Calculated properties

Formula; Space group; Functional; Theoretical bandgap [eV]
lithium scandium selenide (LiScSe2); I41/amd; G0W0 with spin-orbit coupling; 2.21
caesium lithium tungstate; P63; DFT-HSE06; 6.22
LuTe3; Cmcm; DFT (LDA); 0.00
lithium copper bromide (LiCu5Br6); P3m1; optB86b-vdW; 1.07